* KInBrCl (P4mm): r²SCAN+rVV10 nearest-neighbour In–Cl distance 2.84 Å, nearest-neighbour K–Br distance 3.19 Å
* Sn$_{3}$AsTe$_{2}$ (I4/mmm): r²SCAN+rVV10 nearest-neighbour Sn–As distance 2.81 Å, nearest-neighbour Sn–Te distance 3.06 Å